First-principles data

compound, system, method, remark, ⟨ε_∞⟩
"P42/nmc tetragonal HfO2, Be on 3.12% of cation sites, compensating O vacancies on 1.56% of O sites", "clamped to the polar phase's (111) plane at -2% biaxial strain, in its own lowest orientation, one quasi-random Hf31BeO63 cell", DFT (LDA), "not checked against measurements; the tetragonal cell is distorted, and is tetragonal only on average", 5.09
Hf0.5Zr0.5O2 with the monoclinic P21/c structure and dual cation substitution by Mg (3.12%) and Ta (6.25%), "stress-free, one quasi-random Zr15Hf14Ta2MgO64 cell", DFT-r2SCAN, not checked against measurements, 4.72
polar orthorhombic (Pca21) Hf0.5Zr0.5O2 with Al on 6.25% of the cation sites and H on 3.12% of the anion sites, "stress-free, one quasi-random Hf15Zr15Al2O62H2 cell", r2SCAN+rVV10, not checked against measurements, 4.83
"P42/nmc tetragonal Hf0.25Zr0.75O2, Al on 12.5% of cation sites, compensating O vacancies on 3.12% of O sites", "stress-free, one quasi-random Zr21Hf7Al4O62 cell", DFT-HSE06, "not checked against measurements; the tetragonal cell is distorted, and is tetragonal only on average", 4.43
polar Pca2₁ Hf0.5Zr0.5O2 with cation-site fractions of 9.38% Sc and 9.38% P, "stress-free, one quasi-random Hf13Zr13Sc3P3O64 cell", DFT-HSE06, not checked against measurements, 4.33
Tb-doped monoclinic HfO2 (P21/c) with Tb on 6.25% of cation sites and charge-compensating vacancies on 1.56% of O sites, "stress-free, one quasi-random Hf30Tb2O63 cell", DFT (LDA), not checked against measurements, 4.91
t-Hf0.5Zr0.5O2 (P42/nmc) with 3.12% N on the anion sites and 1.56% compensating O vacancies (per O site), "clamped to the polar phase's (111) plane at -2% biaxial strain, in its own lowest orientation, one quasi-random Hf16Zr16O61N2 cell", DFT (LDA), "not checked against measurements; the tetragonal cell is distorted, and is tetragonal only on average", 5.49
polar orthorhombic (Pca21) ZrO2 with Mg on 6.25% of the cation sites and Nb on 12.5% of the cation sites, "stress-free, one quasi-random Zr26Nb4Mg2O64 cell", DFT (LDA), not checked against measurements, 5.62
"thulium-doped Hf0.5Zr0.5O2 in the polar Pca2_1 phase, Tm on 12.5% of cation sites with compensating V_O on 3.12% of O sites", "stress-free, one quasi-random Hf14Zr14Tm4O62 cell", DFT (LDA), not checked against measurements, 5.16
HfO2 with the monoclinic P21/c structure and dual cation substitution by Ba (3.12%) and W (3.12%), "stress-free, one quasi-random Hf30BaWO64 cell", DFT-PBEsol, not checked against measurements, 5.07
"P42/nmc-phase Hf0.5Zr0.5O2 with 6.25% La and 6.25% Gd cation substitution, compensated by vacancies on 3.12% of the O sites", "stress-free, one quasi-random Hf14Zr14La2Gd2O62 cell", DFT-HSE06, "not checked against measurements; the tetragonal cell is distorted, and is tetragonal only on average", 4.49
polar Pca2₁ ZrO2 with cation-site fractions of 6.25% Ge and 6.25% Ti, "stress-free, one quasi-random Zr28Ge2Ti2O64 cell", DFT-PBEsol, not checked against measurements, 5.57
monoclinic (P21/c) Hf0.5Zr0.5O2 with Y on 12.5% of the cation sites and F on 6.25% of the anion sites, "stress-free, one quasi-random Hf14Zr14Y4O60F4 cell", DFT-r2SCAN, not checked against measurements, 4.47
"gallium-doped Hf0.25Zr0.75O2 in the polar Pca2_1 phase, Ga on 6.25% of cation sites with compensating V_O on 1.56% of O sites", "stress-free, one quasi-random Zr23Hf7Ga2O63 cell", DFT (LDA), not checked against measurements, 5.35
tetragonal polymorph of Hf0.5Zr0.5O2 (P42/nmc) with 6.25% of its cation sites taken by Ba and 12.5% by Nb, "stress-free, one quasi-random Hf13Zr13Nb4Ba2O64 cell", DFT-PBEsol, "not checked against measurements; the tetragonal cell is distorted, and is tetragonal only on average; the cell is held, and may deform if free", 5.40
"P42/nmc tetragonal HfO2, Ho on 18.8% of cation sites, compensating O vacancies on 4.69% of O sites", "stress-free, one quasi-random Hf26Ho6O61 cell", DFT-r2SCAN, "not checked against measurements; the tetragonal cell is distorted, and is tetragonal only on average; nearer to cubic than to tetragonal", 4.58
"Sc,Cl-codoped monoclinic Hf0.5Zr0.5O2 (P21/c) with Sc on 6.25% of cation sites and Cl on 3.12% of anion sites", "stress-free, one quasi-random Hf15Zr15Sc2O62Cl2 cell", DFT-HSE06, not checked against measurements, 4.45
monoclinic (P21/c) Hf0.75Zr0.25O2 with Ca on 6.25% of the cation sites and compensating vacancies on 3.12% of the O sites, "stress-free, one quasi-random Hf23Zr7Ca2O62 cell", DFT-r2SCAN, not checked against measurements, 4.49
polar orthorhombic (Pca21) ZrO2 with Ge on 6.25% of the cation sites and Sn on 6.25% of the cation sites, "stress-free, one quasi-random Zr28Ge2Sn2O64 cell", DFT-r2SCAN, not checked against measurements; the polar phase is strongly distorted, 4.90
tetragonal polymorph of Hf0.5Zr0.5O2 (P42/nmc) with 3.12% of its cation sites taken by Ga and 3.12% by P, "stress-free, one quasi-random Hf15Zr15GaPO64 cell", DFT (LDA), not checked against measurements, 5.30
polar orthorhombic (Pca21) ZrO2 with Sr on 6.25% of the cation sites and W on 6.25% of the cation sites, "stress-free, one quasi-random Zr28Sr2W2O64 cell", r2SCAN+rVV10, not checked against measurements, 5.09
tetragonal P42/nmc HfO2 co-doped with Al on 3.12% of cation sites and H on 1.56% of anion sites, "stress-free, one quasi-random Hf31AlO63H cell", r2SCAN+rVV10, "not checked against measurements; the tetragonal cell is distorted, and is tetragonal only on average", 4.67
polar orthorhombic (Pca21) HfO2 with Sc on 6.25% of the cation sites and H on 3.12% of the anion sites, "stress-free, one quasi-random Hf30Sc2O62H2 cell", DFT-HSE06, not checked against measurements, 4.42
tetragonal P42/nmc Hf0.25Zr0.75O2 with Ti substituting 3.12% of the cations, "stress-free, one quasi-random Zr24Hf7TiO64 cell", DFT-HSE06, not checked against measurements, 4.70
Mg-doped monoclinic Hf0.25Zr0.75O2 (P21/c) with Mg on 3.12% of cation sites and charge-compensating vacancies on 1.56% of O sites, "stress-free, one quasi-random Zr24Hf7MgO63 cell", DFT-HSE06, not checked against measurements, 4.39